Computed values

formula; symmetry; system; theory; remark; result
Ni3 O2; R-3m; -; PET-OMAD-S (machine-learned potential); without LO-TO splitting; highest optical phonon frequency at Γ 687 cm⁻¹
Rb3 W1; Fm-3m; -; PBE; -; volume 45.3 Å³ per atom
Mo1 Ni1 Ru2; P-6m2; -; PBEsol; -; "calculated density 11.18 g/cm³; average distance from each atom to its closest neighbor 2.580 angstrom; a-axis length 2.703 angstrom; cell length c 8.374 angstrom; mean bond length between the Mo site and its 12 nearest neighbours 2.689 angstrom"
CaCN2; R-3m; on the lattice of CdCN2; PBE0@PBE; -; calculated minimum direct energy gap 6.560 eV